Q: What does r²SCAN+rVV10//rev-vdW-DF2 give for the reaction CH3NC* → CH2NC* + H* on Mo(111) (remark: the same calculation in rev-vdW-DF2 missed its lab check)?
A: The activation barrier from the adsorbed reactant is 0.68 eV.

Task: estimate the rev-vdW-DF2//r²SCAN+rVV10 result for the reaction SiMe2Cl2 → SiC2H6* + Cl* + Cl* (in which further bonds part too; SiMe2Cl2 = dichlorodimethylsilane) on bare ruthenium(0001) (lateral cell area: 1.01 nm²) (remark: not checked against measurements; other bonds change too).
Answer: reaction energy (from the separated reactants to the adsorbed products, with the surface annealed) -2.94 eV

Task: estimate the DFT-r2SCAN result for Al on Ga's site next to Mg on Zn's site in InGaZnO4 [P2/m] (Ga and Zn ordered in rows, charge 0) (remark: such values missed their lab check, which had only other elements).
Answer: initial-state Ga 2p binding-energy shift from the perfect crystal (one atom 2.6 Å from the defect's centre) 0.09 eV, initial-state Ga 2p binding-energy shift from the perfect crystal (one atom 3.5 Å from the defect's centre) 0.07 eV, initial-state Zn 2p binding-energy shift from the perfect crystal (one atom 3.6 Å from the defect's centre) 0.05 eV and initial-state Zn 2p binding-energy shift from the perfect crystal (mean over 2 atoms 4.3 Å from the defect's centre) 0.06 eV

Task: estimate the r²SCAN+rVV10 result for a cluster of 5 Mo atoms on Si(111) with each top Si atom bonded to one CH3 (lowest-energy structure found, unreacted with the surface) (remark: this method missed its lab check; an atom lies within the surface; may include a change of the surface itself; includes the cost of raising sunken adatoms to the surface; rests on an intact structure that is metastable against reacting with the surface).
Answer: energy to detach one atom as an isolated adatom 1.88 eV

Q: What does PBEsol (partly with r²SCAN force constants) + T-matrix and Boltzmann transport give for O on N's site in wurtzite InN [P63mc] (charge +1, no free-carrier scattering, 1e20 defects/cm³) (remark: the same calculation in r2SCAN missed its lab check on dopants that give free carriers; the defect's scattering is probably a little low; the host's gap nearly or wholly closes in this functional)?
A: The lattice thermal conductivity at 300 K (perpendicular to c) is 91.3 W/(m K) and the lattice thermal conductivity at 300 K (along c) is 97.6 W/(m K).

Q: What does r²SCAN+rVV10 give for the reaction O-SiH2(NEt2)* + H → O-SiH(NEt2)* + H2 (hydrogen abstraction by a radical; following O-H* + SiH2(NEt2)2 → O-SiH2(NEt2)* + HNEt2; the grafted Si is bonded to one O of the surface) on low-cristobalite SiO2(101) with 4.9 single silanol groups per square nanometre (1.63 nm² slab cell) (remark: not checked against measurements; no saddle was found)?
A: The activation barrier (from the start of the path) is 0.00 eV and the overall barrier (largest rise from any state to a later one, desorption included) is 0.05 eV.

Q: What does r²SCAN + transition-state theory with a kT/h prefactor give for a Ga dangling bond (two As and one O neighbours) near the interface of Al2O3 on Ga-terminated GaAs(001) (0.5 Å into the GaAs from interface 2, the lower cation-terminated (001) face of GaAs against Al2O3, total charge 0, reaction: Ga• + NH3 → Ga-NH2 + H) (remark: one path at one site in one model; the released atom ends up bonded, not free; not checked against measurements)?
A: The log10 of the zero-point-corrected reverse rate per second (at 125 °C) is 8.5 and the log10 of the zero-point-corrected reverse rate per second (at 400 °C) is 10.5.

Q: What does B2GP-PLYP-D3(BJ)//ωB97X-D3(BJ) give for the gas-phase dissociative ionization e⁻ + HNEt2 → NHEt⁺ (rearranged) + C2H5 + 2 e⁻ (parent molecule: diethylamine) (remark: this method's mean absolute error is over its lab check's limit)?
A: The thermochemical threshold energy at 0 K is 8.66 eV.

Q: What does harmonic transition-state theory on RPBE//rev-vdW-DF2 give for the reaction Ti(CH3CH(CH3)O)(CH3C(CH3)O)* → Ti(CH3CH(CH3)O)* + CH3C(CH3)O* on Si-terminated C54-TiSi2(111) (remark: the barrier may be too low, as DFT didn't follow the whole path)?
A: The log10 of the forward rate constant in s⁻¹ (200 °C) is 5.1, the log10 of the forward rate constant in s⁻¹ (300 °C) is 6.6, the log10 of the forward rate constant in s⁻¹ (400 °C) is 7.6 and the log10 of the backward rate constant in s⁻¹ (300 °C, per site at unit coverages) is 9.0.

Q: What does TASK give for W_Ga with added H near the a-SiO2/a-InGaZnO4 interface (at a depth of 6.1 Å in amorphous InGaZnO4 from interface 1) (remark: one site in one model; the glass itself may hold the carrier; the passivant doesn't stay bonded at the defect; includes a wider rearrangement of the stack; an unsure charge correction; the same calculation in HSE06 missed its lab check)?
A: The transition level above valence band of amorphous InGaZnO4 (+4/+3) is 1.86 eV and the transition level above valence band of amorphous InGaZnO4 (+3/+2) is 1.87 eV.

Task: estimate the r²SCAN+rVV10 result for a single Ru adatom on Cu(100) with Ni in a quarter of its top layer (remark: the added element's arrangement is assumed).
Answer: energy change on exchange with a surface atom -0.306 eV

Q: What does B2GP-PLYP-D3(BJ)//ωB97X-D3(BJ) give for the gas-phase DEA reaction CH2SH + e⁻ → HSCH + H⁻ (parent molecule: sulfanylmethyl radical) (remark: not checked against measurements)?
A: The thermochemical threshold energy at 0 K is 3.25 eV.

Q: What does BEEF-vdW on rescaled rev-vdW-DF2 geometries give for B in place of one Ta atom 0.9 Å below the N-terminated ε-TaN(10-11) surface (B relaxes off the site) (remark: the same calculation in rev-vdW-DF2 missed its lab check on pure metals)?
A: The substitution energy (B taken from gaseous BH3 minus 3/2 H2, Ta returned to solid Ta) is 0.99 eV and the segregation energy (from the like site 3.3 Å deep, negative if this site is favored) is -1.68 eV.

Q: What does r²SCAN+rVV10 give for w-ZnO:Mg with Mg at 33.3% of cation sites ((0001) film, -1% biaxial strain, Zn32Mg16O48 SQS cell, homogeneous polarization switching via the h-BN-like structure) (remark: not checked against measurements)?
A: The switching barrier is 262.0 meV per formula unit and the energy of the reversed state relative to the start, with the dopants left in place is -0.1 meV per formula unit.

Task: estimate the HSE06-D3(BJ)//r²SCAN+rVV10 result for the reaction AlCl3* + TMEDA(g) → AlCl3(TMEDA)* (TMEDA = tetramethylethylenediamine) at a top Al atom (originally bonded to 3 O) on amorphous Al2O3 with an unpassivated surface (lateral cell area of 1.11 nm²) (remark: not checked against measurements; a state may be metastable; one patch of a glass that a learned potential made).
Answer: reaction energy of the ligand's uptake -1.06 eV

Task: estimate the HISS + transition-state theory with a kT/h prefactor result for a Ge3≡Ge• dangling bond near the GeO2/Ge(001) interface (1.5 Å into the Ge from interface 2, total charge 0, reaction: Ge-H → bare Ge + H on a nearby anion) (remark: one path at one site in one model; not checked against measurements).
Answer: log10 of the zero-point-corrected forward rate per second (at 125 °C) 2.9 and log10 of the zero-point-corrected forward rate per second (at 400 °C) 7.2

Task: estimate the one-shot HSE06 on r²SCAN+rVV10 orbitals and geometries result for an unsupported 5-cation-layer HfO2 (111) slab cleaved from the monoclinic P21/c phase (zero adsorbate coverage) (remark: this method missed its lab check; the k-mesh can miss a band edge).
Answer: ionisation energy (from the bulk band edge, mean of both faces) 8.10 eV

Q: What does DFT-r2SCAN give for off-center P on the Ta site in Si2Ta [P6222, No. 180] (remark: not checked against measurements)?
A: The formation energy relative to that of P's most stable site (extreme Ta-rich limit, where a native defect costs no energy) is 6.51 eV, the formation energy relative to that of P's most stable site (extreme Si-rich limit, where a native defect costs no energy) is 0.27 eV and the formation energy relative to that of P's most stable site (chemical potentials midway between their two extremes) is 3.39 eV.

Task: estimate the PBEsol on r²SCAN+rVV10 geometries result for Sc in place of Al paired with a vacancy of N at the 180° domain wall on (21-30) in wurtzite AlN (an IDB* with a kink every 2½ cells, whose step moves those kinks, charge +1, defect at (0.333, 0.667, 0) and (0.667, 0.333, 0) of the non-polar parent's cell, one defect per 82 Å² of wall) (remark: not checked against measurements; uncorrected for its images' field, which can attract the wall).
Answer: barrier for the wall to step through the defect (easier direction) 0.189 eV, barrier for the wall to step through the defect (harder direction) 0.192 eV, highest overall climb for the wall to pass the defect (easier direction) 1.310 eV and highest overall climb for the wall to pass the defect (harder direction) 1.315 eV

Task: estimate the DFT-r2SCAN result for a Zn atom (bonded to 4 O; 2.92 Å from the defect) at an O vacancy (charge +2; the missing O was bonded to 2 In and 2 Zn; nearest metals Zn at 2.4 Å, In at 2.4 Å, In at 2.4 Å, Zn at 2.9 Å and Zn at 3.4 Å) in non-crystalline In–Ga–Zn oxide with [In]:[Ga]:[Zn] = 1:1:4 (remark: such values missed their lab check; a learned potential made the glass).
Answer: quadrupole coupling C_Q of ⁶⁷Zn -19.9 MHz and field-gradient asymmetry η 0.65

Task: estimate the DFT-r2SCAN result for charge-compensated Gd/Ge co-doped polar orthorhombic Hf0.5Zr0.5O2 (Pca2_1) with Gd on 12.5% and Ge on 6.25% of cation sites and vacancies on 3.12% of O sites (unstressed, disorder represented by a single Hf13Zr13Gd4Ge2O62 quasirandom cell) (remark: not checked against measurements).
Answer: mean optical permittivity 4.69

Q: What does B2GP-PLYP-D3(BJ)//ωB97X-D3(BJ) give for gaseous GeF4(OMe2) (name: (dimethyl ether)tetrafluorogermanium) (remark: not checked against measurements)?
A: The vertical ionization energy is 11.86 eV, the adiabatic ionization energy (the cation is in loosely held pieces) is 10.11 eV, the adiabatic electron affinity (the anion is in loosely held pieces) is 1.16 eV and the anion vertical detachment energy (the anion is in loosely held pieces) is 3.90 eV.

Q: What does r²SCAN+rVV10 + spin-orbit coupling give for an adatom of Ni on free-standing monolayer GaSe (remark: the same atoms are lower as another defect; such values missed their lab check)?
A: The transition level above valence band (+1/0) is 0.62 eV, the transition level below conduction band (+1/0) is 1.95 eV, the transition level relative to the vacuum level (+1/0) is -5.44 eV, the transition level above valence band (0/-1) is 2.10 eV, the transition level below conduction band (0/-1) is 0.47 eV and the transition level relative to the vacuum level (0/-1) is -3.96 eV.

Q: What does DFT-r2SCAN give for Si substituting for Ni and paired with an Ni self-interstitial in NiSi [Pnma, No. 62] (minimum-energy arrangement from the configurations searched)?
A: The relaxation volume (96-site supercell) is 18.0 Å³, the Bader charge of the antisite Si atom is 0.25 e and the Bader charge of the interstitial Ni atom is -1.16 e.